First-principles data

A freestanding sheet of ordered Hf0.5Zr0.5O2 [C2/m, No. 12] (1-layer slab) was studied in PBE+D3(BJ), where its me* equals 1.45 m₀.
Within DFT-PBE, WIrO4 [Cmmm, No. 65] is found to have an electronic DOS in a window of about ±0.2 eV centered on the Fermi energy of 0.278 states/eV per atom, a Voigt–Reuss–Hill shear modulus of 92.41 GPa, an aggregate Young's modulus Y (VRH) of 248.2 GPa, a polycrystalline Poisson's ratio ν (Hill average) of 0.343, a polycrystalline longitudinal sound velocity of 5.995 km/s and a transverse acoustic velocity vT in polycrystalline form of 2.933 km/s.
Within optB88-vdW, a freestanding sheet of NiSBr [Pmmn, No. 59] (1-layer slab) is found to have an electronic DOS in a window of about ±0.2 eV centered on the Fermi energy of 0.678 states/eV per atom.
Within LAK, a neutral Li-on-Sn antisite in Li2AgSn [Fm-3m] (32-atom cell) is found to have an electronic DOS in a window of about ±0.4 eV centered on the Fermi energy of 0.295 states/eV per atom.
the (11-20) ordered CdS0.8Se0.2 surface [R3m, No. 160] (film thickness 4.2 Å) was studied in DFT-PBE, where its E_vac − E_CBM equals 3.90 eV.
Within DFT-PBE, La2YScO6 [Pm] (remark: doubtful) is found to have a hole effective mass (harmonic mean over directions) of 2.668 m₀.
In5SiGa2Te2Se6 [P3m1] (close pair) was studied in r2SCAN+D3(BJ), where its net spin magnetisation per cell equals 0.039 μ_B and its maximum site-projected spin moment equals 0.007 μ_B.
A freestanding sheet of Ge2Al2S5 [P-3m1, No. 164] (number of layers: 2) was studied in DFT-PBEsol (remark: doubtful), where its electronic DOS in a window of about ±0.2 eV centered on the Fermi energy equals 0.036 states/eV per atom.
Within rSCAN, the (110) zinc-blende boron phosphide surface (film thickness 20.9 Å) is found to have an E_vac − E_CBM of 5.14 eV.
GaAl3PSb3 [Cm] was studied in PET-MAD-S 1.6 (machine-learned potential), where its ΘD (elastic) equals 301.8 K.
Substitutional Al on the Si site (next to 2 Ge, 1 Pd and 5 Pt) in Pt3PdGeSi3 [Pm, No. 6] (doped with 16.7% aluminum) was studied in DFT-PBEsol, where its lattice parameter a equals 5.583 Å, its cell parameter along the b axis equals 3.605 Å, its lattice parameter c equals 6.050 Å, its mean distance between the dopant and its 8 nearest neighbours equals 2.651 Å and its volumetric strain based on volume per atom equals 0.292 %.
Within DFT (LDA), a freestanding sheet of PtTe [R-3m, No. 166] (1-layer slab) is found to have a work function Φ of 4.86 eV.
Zn4S3O [P-43m, No. 215] was studied in PBEsol+D3, where its calculated band gap equals 1.25 eV.
B2 ScRu was studied in DFT-PBE, where its lattice parameter a equals 3.213 Å, its crystallographic density Dx equals 7.309 g/cm^3, its average nearest-neighbor distance equals 2.783 Å and its shortest nearest-neighbor distance equals 2.783 Å. Measurements on it find a = 3.203 Å (CsCl type) and a density of 7.4 g/cm³ (B2).
Within DFT (LDA), the (11-20) ordered Cd0.5Hg0.5Se0.5Te0.5 surface [P3m1, No. 156] (film thickness 4.4 Å) is found to have an E_vac − E_CBM of 3.93 eV.
PbSnSeS [C2] was studied in DFT (LDA), where its mean interatomic distance between sulfur and its 6 nearest neighbouring atoms equals 2.928 Å and its mean interatomic distance between selenium and its 6 nearest neighbouring atoms equals 2.969 Å.